a mean-field microkinetic model on RPBE//rev-vdW-DF2 (worse than guessing on published processes) run on thermal (plasma-free) ALD of Ni on Ni(111), NiCl₂ + HCOOH chemistry, doses: 10 Pa for 2 s then 100 Pa for 10 s, with 5 s purges (remark: this model missed its lab check; growth may be false or begin too cold, as the functionals may put it too far downhill) finished: onset temperature of the ALD window in a scan from 50 to 400 °C = 275 °C, atomic layer deposition window, upper temperature (scanned 50–400 °C) = 400 °C